DFT results

DFT-PBEsol predicts that Ba₂ScNbO₆ in Amm2, no. 38 (remark: without LO-TO splitting) has a highest zone-center phonon frequency of 735 cm-1.

DFT (LDA) predicts that LaHfSbO₆ in P312, no. 149 (remark: without LO-TO splitting) has a highest zone-center phonon frequency of 661 cm-1.

PET-OMat-S (machine-learned potential) gives ordered In₀.₅Ga₀.₅Se in P4₂/m, no. 84 (remark: without LO-TO splitting) a highest zone-center phonon frequency of 276 cm-1.

PET-MAD-S 1.6 (machine-learned potential) predicts that YZnIn in P-62m, no. 189 (remark: without LO-TO splitting) has a highest zone-center phonon frequency of 192 cm-1.